Formula	Case	Method	Remark	Result
a Ga vacancy near the interface of SiO2 on the polar faces of GaN	5.9 Å into the GaN from interface 1, the Ga face, (0001), of GaN against SiO2, at a site bonded to 4 N	HISS	one site in one model; the defect moves or rebonds away from this site; not converged with the cell's size; an unsure charge correction; the same calculation in HSE06 missed its lab check	(+4/+3) charge transition level above the VBM of GaN 0.56 eV; (+3/+2) charge transition level above the VBM of GaN 1.51 eV
an O vacancy near the interface of Al2SiO5 on GaN(0001)	3.3 Å into the amorphous Al2SiO5 from interface 2, the N face, (000-1), of GaN against Al2SiO5, at a site bonded to 1 Al + 1 Si	HISS	one site in one model; a metastable level in HSE06; a nearby site is lower; a lower state of another sort isn't counted; the same calculation in HSE06 missed its lab check	(+1/0) charge transition level above the VBM of GaN 2.35 eV
near-interface N dangling bond back-bonded to two Si and one Ga for Si3N4 on polar GaN faces	amorphous Si3N4 on GaN(0001) (Ga face), interface no. 1, 1.3 Å from the interface into the Si3N4	DFT-HSE06	one site in one model; the glass itself may hold the carrier; the carrier is trapped on other atoms nearby; involves a charge at which the stack's own anions bond to each other; this method missed its lab check	(+1/0) charge transition level above the VBM of GaN 0.99 eV; depth of the (+1/0) level below the GaN conduction band minimum 2.22 eV; (+1/0) charge transition level above the VBM of amorphous Si3N4 0.50 eV; thermodynamic transition level (+1/0), energy below the conduction band minimum of amorphous Si3N4 3.94 eV
N vacancy with added H and F near the interface of Al2O3 on GaN(0001)	at a depth of 1.5 Å in GaN, measured from interface 1 between its Ga face (0001) and Al2O3	DFT-HSE06	one site in one model; this method missed its lab check	(+1/-1) charge transition level above the VBM of GaN 2.83 eV